First-principles data

Task: estimate the r2SCAN result for F diffusion along the coincidence interface between Rh (111) and the Al-terminated (0001) face of α-Al₂O₃ (3:1 coincidence cell, rotation angle 30°, Al₂O₃ strained by -2.2% and -2.2%) (remark: this method missed its lab check; an idealized interface; the cell's two interfaces act on each other across the thin layer).
Answer: E(substitutional F) − E(most stable F state there) 0.87 eV and ΔE(F_Rh–V_Rh) vs. the lowest-energy F configuration there 0.00 eV

Task: estimate the PBEsol result for F diffusion along the coincidence interface of Cu(111) with bcc Ta(110) (CSL-type match of 14:10 surface cells, in-plane rotation 10.2°, Ta strain 3.1% and -2.7%) (remark: the same calculation in r2SCAN missed its lab check; an idealized interface).
Answer: E(substitutional F) − E(most stable F state there) 0.40 eV, ΔE(F_Cu–V_Cu) vs. the lowest-energy F configuration there 0.27 eV and E(F_i) − E(most stable F state there) 0.00 eV

Q: What does r2SCAN give for F diffusion along the Σ3 (112)[1-10] symmetric tilt grain boundary in fcc Rh (remark: this method missed its lab check)?
A: The E(substitutional F) − E(most stable F state there) is 0.00 eV, the ΔE(F_Rh–V_Rh) vs. the lowest-energy F configuration there is 0.87 eV and the E(F_i) − E(most stable F state there) is 0.40 eV.

Task: estimate the RPBE result for F diffusion along the Σ11 (332)[1-10] symmetric tilt grain boundary in bcc Mo (remark: the same calculation in r2SCAN missed its lab check).
Answer: E(substitutional F) − E(most stable F state there) 0.71 eV and E(F_i) − E(most stable F state there) 0.00 eV